| crystal | space group | functional | width of the energy range where the principal components of Re ε differ in sign [eV] | average interband contribution to Im(ε) in the 800–2500 nm range |
|---|---|---|---|---|
| BaAgAu2Zn2 | P-3m1 | r2SCAN meta-GGA | 0.00 | 33 |